Computed values

SnPt₇ (Fm3̄m); HSE; formation energy: -0.3 eV/atom
TiTaN₂ (Pmma); GGA-PBEsol; formation energy: -1.4 eV/atom
Cu2GeSSe2 (Imm2); optB88-vdW (remark: doubtful: it includes the strain energy of another functional's geometry); formation energy: -0.3 eV/atom
ZnSn₂CdO₄ (Pm); SCAN+rVV10; formation energy: -1.4 eV/atom
Zn₄Se₃SF₄ (P1); GGA-PBEsol; formation energy: -1.3 eV/atom
AuRhSc₂ (P4/mmm); r2SCAN-L; formation energy: -0.9 eV/atom
AlInCaCl₄F₂ (C2); GGA-PBEsol; formation energy: -2.2 eV/atom
HgBeGeS₄ (I4̄); PBEsol+D3(BJ) (remark: doubtful: it includes the strain energy of another functional's geometry); formation energy: -0.6 eV/atom
CoPt2Cu3 (Cmcm); DFT-LDA (remark: doubtful: it includes the strain energy of another functional's geometry); formation energy: 0.0 eV/atom
Be₃MgSe₄ (P4̄3m); GGA-PBEsol; formation energy: -0.8 eV/atom
YZr5Al4 (P4/mmm); BEEF-vdW; formation energy: -0.3 eV/atom
PdK₂S₂ (Cmc2₁); SevenNet-l3i5 (machine-learned potential); formation energy: -0.9 eV/atom
Sc₃SbSe₂Te₄ (R3m); N12 (remark: doubtful: it includes the strain energy of another functional's geometry); formation energy: -0.9 eV/atom
Ta₂RbNaS₄ (P3̄m1); GGA-PBEsol; formation energy: -1.2 eV/atom
In₃Zn₃Co₃Zr₂Hf (Imm2); optB88-vdW; formation energy: -0.2 eV/atom
RuSi₂Al₆ (P6̄2m); TM; formation energy: -0.2 eV/atom